crystal; space group; functional; bulk modulus B0 [GPa]; expt.
Ge7C; P3m1; DFT-PBE; 69; -
hcp Al; P63/mmc; DFT-PBE; 75; Al (Fm-3m): bulk modulus 75 GPa (293 K)
Al6PAs2Sb3; Pm; PET-MAD-S 1.6 (machine-learned potential); 60; -
Co2NiFe; I4/mmm; PET-OMat-S (machine-learned potential); 171; -
rock-salt AlAs; Fm-3m; DFT-PBE; 83; AlAs (zincblende, F-43m): bulk modulus 77 GPa
Al2NP; P3m1; DFT (LDA); 122; -
Ga2Al2N3Sb; Pm; PET-OMat-S (machine-learned potential); 97; -
AlSc2N3; I4/mmm; DFT-PBE; 202; -